one Sn atom on free-standing monolayer 1T-PtSe2 with two Se vacancies, one in each face and as close as they can be
functional: RPBE on r2SCAN+rVV10 geometries
remark: the same calculation in r2SCAN+rVV10 missed its lab check; may not be converged
binding energy (at its deepest site, against the free atom, positive if bound): 3.33 eV
energy relative to the free atom (at the transition state for passing through): -1.89 eV
energy relative to an adatom on the pristine sheet (at its deepest site): -2.26 eV
energy relative to an adatom on the pristine sheet (at the transition state for passing through): -0.82 eV

Ta single atom + V_Se(top) + V_Se(bottom), same column, in free-standing 1H-WSe2 monolayer
functional: RPBE on r2SCAN+rVV10 geometries
remark: the same calculation in r2SCAN+rVV10 missed its lab check
binding energy (at its deepest site, against the free atom, positive if bound): 5.01 eV
energy relative to the free atom (at the transition state for passing through): -2.63 eV
energy relative to an adatom on the pristine sheet (at its deepest site): -3.82 eV
energy relative to an adatom on the pristine sheet (at the transition state for passing through): -1.44 eV

Au single atom + V_Se(top) + V_Se(bottom), same column, in free-standing 1H-WSe2 monolayer
functional: RPBE on r2SCAN+rVV10 geometries
remark: the same calculation in r2SCAN+rVV10 missed its lab check
binding energy (at its deepest site, against the free atom, positive if bound): 1.55 eV
energy relative to the free atom (at the transition state for passing through): 1.00 eV
energy relative to an adatom on the pristine sheet (at its deepest site): -1.30 eV
energy relative to an adatom on the pristine sheet (at the transition state for passing through): 1.25 eV

isolated Sn atom on a suspended pristine 1T-HfS2 monolayer
functional: r2SCAN+rVV10
remark: this method missed its lab check; may not be converged
binding energy (at its deepest site, against the free atom, positive if bound): 1.94 eV
energy relative to the free atom (at the transition state for passing through): 2.40 eV
energy relative to bulk Sn (at its deepest site): 1.45 eV
energy relative to bulk Sn (at the transition state for passing through): 5.79 eV

one Cr atom on free-standing pristine monolayer 1T-PtS2
functional: RPBE on r2SCAN+rVV10 geometries
remark: the same calculation in r2SCAN+rVV10 missed its lab check
binding energy (at its deepest site, against the free atom, positive if bound): 2.49 eV
energy relative to the free atom (at the transition state for passing through): 0.02 eV

free-standing monolayer 1H-MoS2 with one Re_Mo substitutional defect and one adsorbed Ru atom
functional: rev-vdW-DF2 on r2SCAN+rVV10 geometries
remark: the same calculation in r2SCAN+rVV10 missed its lab check
binding energy (at its deepest site, against the free atom, positive if bound): 4.11 eV
energy relative to the free atom (at the transition state for passing through): -1.09 eV
energy relative to an adatom on the pristine sheet (at its deepest site): -0.91 eV
energy relative to an adatom on the pristine sheet (at the transition state for passing through): 2.10 eV

single Y atom adsorbed on unsupported monolayer h-BN with an O-substituted B vacancy (3 rim sites occupied by O)
functional: RPBE on r2SCAN+rVV10 geometries
remark: the same calculation in r2SCAN+rVV10 missed its lab check
binding energy (at its deepest site, against the free atom, positive if bound): 0.46 eV
energy relative to the free atom (at the transition state for passing through): 1.35 eV
energy relative to an adatom on the pristine sheet (at its deepest site): -0.52 eV
energy relative to an adatom on the pristine sheet (at the transition state for passing through): 1.29 eV

Cu (Fm-3m), Ag-H pair (Ag on Cu's site and interstitial H), 108-site supercell
functional: RPBE on rescaled r2SCAN geometries
remark: not checked against measurements
binding energy (of the most stable configuration found, positive if they attract): 0.012 eV

single Pt atom on unsupported 1H-phase MoSe2 monolayer with one substitutional O at an upper-face Se site
functional: HSE06+rVV10 on r2SCAN+rVV10 geometries
remark: the same calculation in r2SCAN+rVV10 missed its lab check
binding energy (at its deepest site, against the free atom, positive if bound): 2.83 eV
energy relative to the free atom (at the transition state for passing through): -0.87 eV
energy relative to an adatom on the pristine sheet (at its deepest site): 0.01 eV
energy relative to an adatom on the pristine sheet (at the transition state for passing through): 1.96 eV

Pb adatom on free-standing 1H-MoS2 monolayer with a MoS_3 vacancy cut from the upper face, one Mo removed with three of its S neighbours
functional: rev-vdW-DF2 on r2SCAN+rVV10 geometries
remark: the same calculation in r2SCAN+rVV10 missed its lab check
binding energy (at its deepest site, against the free atom, positive if bound): 3.35 eV
energy relative to the free atom (at the transition state for passing through): -1.64 eV
energy relative to an adatom on the pristine sheet (at its deepest site): -2.18 eV
energy relative to an adatom on the pristine sheet (at the transition state for passing through): -0.48 eV

one Mo atom on substrate-free graphene with a complex of one C vacancy and 3 N substitutionals on its rim sites
functional: HSE06+rVV10 on r2SCAN+rVV10 geometries
remark: the same calculation in r2SCAN+rVV10 missed its lab check
binding energy (at its deepest site, against the free atom, positive if bound): 3.95 eV
energy relative to the free atom (at the transition state for passing through): -1.14 eV
energy relative to an adatom on the pristine sheet (at its deepest site): -3.68 eV
energy relative to an adatom on the pristine sheet (at the transition state for passing through): -0.87 eV

cubic Al (Fm-3m, no. 225), interstitial H paired with interstitial O, periodic simulation cell of 108 sites
functional: r2SCAN
remark: not checked against measurements
binding energy (of the most stable configuration found, positive if they attract): 0.171 eV